Y2NiAl2 in Immm was studied in r2SCAN meta-GGA, where its field gradient Vzz (Y) equals 2.53 ×10²¹ V/m², its field gradient's asymmetry (Y) equals 0.34, its field gradient Vzz (Ni) equals 0.89 ×10²¹ V/m², its field gradient's asymmetry (Ni) equals 0.14, its quadrupole coupling size (Ni) equals 3.47 MHz and its highest NQR line (Ni) equals 1.74 MHz.
antimony arsenide in R3̄m, #166 was studied in r2SCAN+rVV10, where its field gradient Vzz (Sb) equals -9.94 ×10²¹ V/m², its field gradient's asymmetry (Sb) equals 0.00, its quadrupole coupling size (Sb) equals 131 MHz, its highest NQR line (Sb) equals 39.2 MHz, its field gradient Vzz (As) equals -3.99 ×10²¹ V/m² and its field gradient's asymmetry (As) equals 0.00.
CuHfF₆ in C2/m, #12 was studied in r2SCAN+U, where its field gradient Vzz (Cu) equals 31.8 ×10²¹ V/m², its field gradient's asymmetry (Cu) equals 0.15, its quadrupole coupling size (Cu) equals 169 MHz, its highest NQR line (Cu) equals 85.0 MHz, its field gradient Vzz (Hf) equals 12.7 ×10²¹ V/m² and its field gradient's asymmetry (Hf) equals 0.22.
Within r2SCAN+rVV10, Cs₂NaInBi₂ in Ibam, #72 is found to have a field gradient Vzz (Bi) of -51.8 ×10²¹ V/m², a field gradient's asymmetry (Bi) of 0.01, a quadrupole coupling size (Bi) of 529 MHz and a highest NQR line (Bi) of 88.1 MHz.
Within r2SCAN+rVV10, C₃₅H₂₄Cu₂N₂O₁₄ in P1̄, #2 is found to have a field gradient Vzz (N) of -8.93 ×10²¹ V/m², a field gradient's asymmetry (N) of 0.43, a quadrupole coupling size (N) of 4.41 MHz, a highest NQR line (N) of 3.78 MHz, a field gradient Vzz (Cu) of -18.6 ×10²¹ V/m² and a field gradient's asymmetry (Cu) of 0.04.
CoPt₂Se₆ in C2/m, #12 was studied in r2SCAN+rVV10, where its field gradient Vzz (Co) equals 2.78 ×10²¹ V/m², its field gradient's asymmetry (Co) equals 0.57, its quadrupole coupling size (Co) equals 28.3 MHz and its highest NQR line (Co) equals 5.85 MHz.
Cs2AgAl3F12 in R-3m was studied in r2SCAN meta-GGA, where its field gradient Vzz (Al) equals -2.67 ×10²¹ V/m², its field gradient's asymmetry (Al) equals 0.04, its quadrupole coupling size (Al) equals 9.47 MHz and its highest NQR line (Al) equals 2.84 MHz.
SrRh5As2 in Immm was studied in r2SCAN meta-GGA, where its field gradient Vzz (Sr) equals 2.33 ×10²¹ V/m², its field gradient's asymmetry (Sr) equals 0.93, its quadrupole coupling size (Sr) equals 17.2 MHz, its highest NQR line (Sr) equals 2.65 MHz, its field gradient Vzz (As) equals 10.3 ×10²¹ V/m² and its field gradient's asymmetry (As) equals 0.03.
PrMgRh in Pnma, #62 was studied in r2SCAN meta-GGA, where its field gradient Vzz (Mg) equals -0.44 ×10²¹ V/m², its field gradient's asymmetry (Mg) equals 0.48, its quadrupole coupling size (Mg) equals 2.10 MHz, its highest NQR line (Mg) equals 0.605 MHz, its field gradient Vzz (Rh) equals -6.81 ×10²¹ V/m² and its field gradient's asymmetry (Rh) equals 0.42.
Within r2SCAN meta-GGA, Ni₃Ir₃Ga₂ in Pmmm, #47 is found to have a field gradient Vzz (Ga) of -3.26 ×10²¹ V/m², a field gradient's asymmetry (Ga) of 0.09, a quadrupole coupling size (Ga) of 13.5 MHz and a highest NQR line (Ga) of 6.74 MHz.
KAg2MoCl8 in P-1 was studied in r2SCAN+U+rVV10, where its field gradient Vzz (K) equals -1.58 ×10²¹ V/m², its field gradient's asymmetry (K) equals 0.46, its quadrupole coupling size (K) equals 2.31 MHz, its highest NQR line (K) equals 1.19 MHz, its field gradient Vzz (Ag) equals 2.79 ×10²¹ V/m² and its field gradient's asymmetry (Ag) equals 0.95.
Nb₄ZnC₂S in P6̄m2, #187 was studied in r2SCAN meta-GGA, where its field gradient Vzz (S) equals 3.55 ×10²¹ V/m², its field gradient's asymmetry (S) equals 0.00, its quadrupole coupling size (S) equals 5.95 MHz and its highest NQR line (S) equals 2.98 MHz.
Within r2SCAN meta-GGA, La₅Ga₂Sn₂ in Cmce, #64 is found to have a field gradient Vzz (Ga) of -3.18 ×10²¹ V/m², a field gradient's asymmetry (Ga) of 0.60, a quadrupole coupling size (Ga) of 13.2 MHz, a highest NQR line (Ga) of 6.96 MHz, a field gradient Vzz (Sn) of 11.6 ×10²¹ V/m² and a field gradient's asymmetry (Sn) of 0.08.
Within r2SCAN meta-GGA, Gd₃CoNi in C2/m, #12 is found to have a field gradient Vzz (Co) of 3.87 ×10²¹ V/m², a field gradient's asymmetry (Co) of 0.56, a quadrupole coupling size (Co) of 39.3 MHz, a highest NQR line (Co) of 8.14 MHz, a field gradient Vzz (Ni) of -3.24 ×10²¹ V/m² and a field gradient's asymmetry (Ni) of 0.35.
Ca₂SnN in P2₁/m, #11 was studied in r2SCAN meta-GGA, where its field gradient Vzz (Sn) equals -23.2 ×10²¹ V/m², its field gradient's asymmetry (Sn) equals 0.56, its field gradient Vzz (N) equals 1.45 ×10²¹ V/m², its field gradient's asymmetry (N) equals 0.01, its quadrupole coupling size (N) equals 0.716 MHz and its highest NQR line (N) equals 0.538 MHz.
Cr₂GaN MAX phase was studied in r2SCAN meta-GGA, where its field gradient Vzz (Cr) equals -0.42 ×10²¹ V/m², its field gradient's asymmetry (Cr) equals 0.37, its quadrupole coupling size (Cr) equals 1.52 MHz, its highest NQR line (Cr) equals 0.777 MHz, its field gradient Vzz (Ga) equals -12.1 ×10²¹ V/m² and its field gradient's asymmetry (Ga) equals 0.11.